First-principles data

We ran r²SCAN on monoclinic PdCl₃F (space group Cm) and found that its density of electronic states g(E) within roughly 0.4 eV on either side of the Fermi level is 0.549 states/eV per atom, its maximum phonon frequency at Γ (simulation cell) is 602.0 cm⁻¹ and its ΔH_mix relative to PdF₄ (I41md) and PdCl₄ (I41md) is 15.02 meV atom⁻¹.
When tetragonal CoNiCu₄ (space group P4/mmm) is calculated with PBEsol, the density of electronic states g(E) within roughly 0.4 eV on either side of the Fermi level is 0.839 states/eV per atom, the spin polarization near the Fermi level is -31.51 %, the maximum phonon frequency at Γ (simulation cell) is 280.4 cm⁻¹ and the maximum spin magnetic moment on a single atom is 1.624 Bohr magnetons.
When tetragonal La₂Cr₄SiGe₃C₂ (space group I4mm) is calculated with MN15-L, the density of electronic states g(E) within roughly 0.4 eV on either side of the Fermi level is 0.495 states/eV per atom, the spin polarization near the Fermi level is 62.76 % and the maximum spin magnetic moment on a single atom is 2.722 Bohr magnetons.
When tetragonal BaInN (space group P4/nmm) is calculated with PBEsol, the density of electronic states g(E) within roughly 0.4 eV on either side of the Fermi level is 0.238 states/eV per atom and the maximum phonon frequency at Γ (simulation cell) is 556.3 cm⁻¹.
We ran r²SCAN on tetragonal Hf₄GaSi (space group I422) and found that its density of electronic states g(E) within roughly 0.4 eV on either side of the Fermi level is 0.708 states/eV per atom.
We ran r²SCAN on orthorhombic Y₃Au₃Ag₃Al₂Ga (space group Imm2) and found that its density of electronic states g(E) within roughly 0.4 eV on either side of the Fermi level is 0.357 states/eV per atom, its maximum phonon frequency at Γ (simulation cell) is 217.6 cm⁻¹ and its ΔH_mix relative to YAuAgAl (F-43m) and YAuAgGa (F-43m) is -6.986 meV atom⁻¹.
We ran optB86b-vdW on monoclinic Y₄ZrNbZn₆ (space group C2/m) and found that its density of electronic states g(E) within roughly 0.4 eV on either side of the Fermi level is 0.885 states/eV per atom.
We ran PBEsol on HfIn2 (space group P4/mmm) and found that its density of electronic states g(E) within roughly 0.4 eV on either side of the Fermi level is 0.665 states/eV per atom.
We ran r²SCAN on orthorhombic Ti₂HfIn (space group Cmmm) and found that its density of electronic states g(E) within roughly 0.4 eV on either side of the Fermi level is 1.068 states/eV per atom and its maximum phonon frequency at Γ (simulation cell) is 249.9 cm⁻¹.
When tetragonal IrRhPt₁₀ (space group I4/mmm) (under biaxial strain of +3% in the (001) plane) is calculated with optB86b-vdW, the density of electronic states g(E) within roughly 0.4 eV on either side of the Fermi level is 1.521 states/eV per atom.
We ran SCAN+rVV10 on PdPtAl4 (space group P4/mmm) (remark: doubtful) and found that its density of electronic states g(E) within roughly 0.4 eV on either side of the Fermi level is 0.313 states/eV per atom.
We ran PBEsol on orthorhombic MgLaCuZn (space group Imm2) and found that its density of electronic states g(E) within roughly 0.4 eV on either side of the Fermi level is 0.534 states/eV per atom.
We ran mBEEF on orthorhombic Al₂Ga₂N₂AsSb (space group Pmm2) and found that its density of electronic states g(E) within roughly 0.4 eV on either side of the Fermi level is 0.142 states/eV per atom.
When monoclinic Ta₅Cu (space group P2/m) is calculated with LDA, the density of electronic states g(E) within roughly 0.4 eV on either side of the Fermi level is 0.780 states/eV per atom.
When tetragonal Rh₃Pt₃Au₂Zn₄ (space group I4/mmm) (uniaxial strain ε = -0.8% along [001]) is calculated with r2SCAN+SOC, the density of electronic states g(E) within roughly 0.4 eV on either side of the Fermi level is 0.651 states/eV per atom.
We ran PBEsol+SOC on tetragonal FeIr₃ (space group P4/mmm) (under biaxial strain of +0.75% in the (001) plane) and found that its density of electronic states g(E) within roughly 0.4 eV on either side of the Fermi level is 1.098 states/eV per atom, its maximum spin magnetic moment on a single atom is 2.303 Bohr magnetons and its maximum magnitude of the site-projected orbital moment is 0.108 Bohr magnetons.
When trigonal TiSi₄TaC₆ (space group P3m1) (+2.4% (10-10) biaxial strain, out-of-plane dimension fixed) is calculated with r2SCAN+SOC (remark: doubtful: the average over energy may be far from the value at the Fermi level itself, and can even change the other way), the density of electronic states g(E) within roughly 0.4 eV on either side of the Fermi level is 0.174 states/eV per atom.
We ran PBEsol on HgPb2Sn3Te6 (space group C2/m) and found that its density of electronic states g(E) within roughly 0.4 eV on either side of the Fermi level is 0.309 states/eV per atom.
We ran PBEsol on tetragonal Sc₄Au₄Cu₃Ag (space group I4mm) and found that its density of electronic states g(E) within roughly 0.4 eV on either side of the Fermi level is 0.360 states/eV per atom, its shear modulus (VRH average) is 48.58 GPa, its VRH-averaged elastic modulus E is 129.2 GPa, its maximum phonon frequency at Γ (simulation cell) is 259.0 cm⁻¹, its ΔH_mix relative to ScAuAg (P4/mmm) and ScAuCu (P4/mmm) is 8.822 meV atom⁻¹ and its ν_H is 0.329.
We ran LDA on Mg2La2Ag2Si3Ge (space group C2) and found that its density of electronic states g(E) within roughly 0.4 eV on either side of the Fermi level is 0.368 states/eV per atom and its ΔH_mix relative to MgLaAgSi₂ (I-4m2) and MgLaAgGe₂ (I-4m2) is 1.917 meV atom⁻¹.
We ran PBEsol on hexagonal TiTa₂AlC₂ (space group P6₃/mmc) (fixed TiMo₂AlC₂ cell) and found that its density of electronic states g(E) within roughly 0.4 eV on either side of the Fermi level is 0.253 states/eV per atom.
We ran HSE06+D3(BJ) on Zr4S2Se5Te (space group P3m1) and found that its density of electronic states g(E) within roughly 0.4 eV on either side of the Fermi level is 0.144 states/eV per atom.
We ran r²SCAN on monoclinic NbVB₈ (space group C2/m) and found that its density of electronic states g(E) within roughly 0.4 eV on either side of the Fermi level is 0.306 states/eV per atom, its maximum phonon frequency at Γ (simulation cell) is 884.0 cm⁻¹ and its ΔH_mix relative to VB₄ (Immm) and NbB₄ (Immm) is 30.63 meV atom⁻¹.
We ran PBEsol on V3Ta2WC6 (space group P4mm) and found that its density of electronic states g(E) within roughly 0.4 eV on either side of the Fermi level is 0.473 states/eV per atom, its shear modulus (VRH average) is 215.7 GPa, its VRH-averaged elastic modulus E is 531.1 GPa, its elastic stiffness constant C11 is 641.3 GPa, its elastic stiffness constant C12 is 254.7 GPa and its elastic stiffness constant C13 is 126.5 GPa.